When potassium magnesium phosphate (#33) is calculated with r2SCAN+rVV10, the formation enthalpy is -2.75 eV per atom.
When I$_{2}$O$_{6}$V$_{2}$Zr (#164) is calculated with r2SCAN, the V/N is 29.4 Å³ per atom.